First-principles data

PBE0-D3(BJ)//ωB97X-D3(BJ) gives the gas-phase dissociative electron attachment e⁻ + GaHEt → GaEt + H⁻ (remark: not checked against measurements) a thermochemical threshold energy at 0 K of 1.08 eV.
r2SCAN-D4//ωB97X-D3(BJ) predicts that the gas-phase dissociative ionization e⁻ + Zn(NEt2) → Zn⁺ + NEt2 + 2 e⁻ (remark: not checked against measurements) has a thermochemical threshold energy at 0 K of 9.94 eV.
B2GP-PLYP-D3(BJ)//ωB97X-D3(BJ) predicts that the gas-phase dissociative electron attachment e⁻ + AlCpCl → AlCl + Cp⁻ (remark: not checked against measurements) has a thermochemical threshold energy at 0 K of -0.24 eV.
B2GP-PLYP-D3(BJ)//ωB97X-D3(BJ) gives the gas-phase ion-pair formation e⁻ + NbEtF4 → NbEtF3⁺ + F⁻ + e⁻ (remark: not checked against measurements) a thermochemical threshold energy at 0 K of 9.30 eV.
PBE0-D3(BJ)//ωB97X-D3(BJ) gives the gas-phase ion-pair formation e⁻ + GeH2(py) → GeH(py)⁺ + H⁻ + e⁻ (py: pyridine) (remark: not checked against measurements) a thermochemical threshold energy at 0 K of 8.07 eV.
B2GP-PLYP-D3(BJ)//ωB97X-D3(BJ) predicts that the gas-phase ion-pair formation e⁻ + AsH2Et → AsHEt⁺ + H⁻ + e⁻ (remark: not checked against measurements) has a thermochemical threshold energy at 0 K of 10.44 eV.
PBE0-D3(BJ)//ωB97X-D3(BJ) predicts that dissociative ionization of gaseous CF3SH into CF3S + H⁺ + 2 e⁻ by electron impact (parent molecule: trifluoromethanethiol) (remark: not checked against measurements) has a thermochemical threshold energy at 0 K of 17.38 eV.
CCSD(T)//ωB97X-D3(BJ) gives the gas-phase dissociative electron attachment e⁻ + NbOCl3 → NbCl3⁻ + O (remark: not checked against measurements; a large triples correction) a thermochemical threshold energy at 0 K of 5.54 eV.
PBE0-D3(BJ)//ωB97X-D3(BJ) predicts that the gas-phase dissociative electron attachment e⁻ + BMe → B + CH3⁻ (remark: not checked against measurements) has a thermochemical threshold energy at 0 K of 3.99 eV.
B2GP-PLYP-D3(BJ)//ωB97X-D3(BJ) gives the gas-phase dissociative electron attachment e⁻ + IrH(PF3)3 → IrH(PF3)2⁻ + PF3 (remark: not checked against measurements) a thermochemical threshold energy at 0 K of 0.11 eV.
PBE0-D3(BJ)//ωB97X-D3(BJ) predicts that the gas-phase dissociative ionization e⁻ + CHClBrI → CClBrI⁺ + H + 2 e⁻ has a thermochemical threshold energy at 0 K of 11.49 eV.
CCSD(T)//ωB97X-D3(BJ) gives the gas-phase dissociative ionization e⁻ + SiH2(tBu) → SiH(tBu)⁺ + H + 2 e⁻ (remark: not checked against measurements) a thermochemical threshold energy at 0 K of 10.76 eV.
CCSD(T)//ωB97X-D3(BJ) gives the formation of the CO⁺/AuCl⁻ ion pair in electron collisions with free AuCl(CO) molecules (remark: not checked against measurements) a thermochemical threshold energy at 0 K of 14.11 eV.
B2GP-PLYP-D3(BJ)//ωB97X-D3(BJ) predicts that electron-impact cracking of SiH2FI gas to SiH2I⁺ + F + 2e⁻ (remark: not checked against measurements) has a thermochemical threshold energy at 0 K of 13.93 eV.
ωB97M-V//ωB97X-D3(BJ) predicts that the gas-phase ion-pair formation e⁻ + MoOCl → MoO⁺ + Cl⁻ + e⁻ (remark: not checked against measurements; a ground state's spin is unsure) has a thermochemical threshold energy at 0 K of 8.69 eV.
B2GP-PLYP-D3(BJ)//ωB97X-D3(BJ) gives the dissociative attachment process e + NbFCl2 → F⁻ + NbCl2 in the gas phase (remark: not checked against measurements) a thermochemical threshold energy at 0 K of 2.46 eV.
CCSD(T)//ωB97X-D3(BJ) predicts that the negative-ion formation pathway Si(CF3) + e⁻ → CF3⁻ + Si in the gas phase (remark: not checked against measurements) has a thermochemical threshold energy at 0 K of 1.06 eV.
PBE0-D3(BJ)//ωB97X-D3(BJ) predicts that the H-loss channel forming IrF2⁻ in DEA to gaseous IrHF2 (remark: not checked against measurements) has a thermochemical threshold energy at 0 K of 0.17 eV.
PBE0-D3(BJ)//ωB97X-D3(BJ) gives the gas-phase dissociative ionization e⁻ + InH2(NEtMe) → InH2 + NEtMe⁺ (rearranged) + 2 e⁻ (remark: not checked against measurements) a thermochemical threshold energy at 0 K of 7.81 eV.
B2GP-PLYP-D3(BJ)//ωB97X-D3(BJ) predicts that the gas-phase dissociative electron attachment e⁻ + GeCl3I → GeCl2I + Cl⁻ (remark: not checked against measurements) has a thermochemical threshold energy at 0 K of 0.14 eV.
ωB97M-V//ωB97X-D3(BJ) predicts that the gas-phase dissociative electron attachment e⁻ + HNEtMe → CH2NHMe + CH3⁻ (parent molecule: ethylmethylamine) (remark: not checked against measurements) has a thermochemical threshold energy at 0 K of 3.39 eV.
r2SCAN-D4//ωB97X-D3(BJ) predicts that the gas-phase ion-pair formation e⁻ + NMe2 → NMe⁺ (rearranged) + CH3⁻ + e⁻ (parent molecule: dimethylaminyl radical) (remark: not checked against measurements) has a thermochemical threshold energy at 0 K of 10.64 eV.
ωB97M-V//ωB97X-D3(BJ) predicts that the H⁻ + SiH(CF3)⁺ ion-pair channel of gas-phase SiH2(CF3) under electron impact (remark: not checked against measurements) has a thermochemical threshold energy at 0 K of 11.47 eV.
B2GP-PLYP-D3(BJ)//ωB97X-D3(BJ) predicts that dissociative ionization of gaseous Pd(OH)2 to Pd(OH)⁺ + OH + 2e⁻ by electron impact (remark: not checked against measurements) has a thermochemical threshold energy at 0 K of 11.60 eV.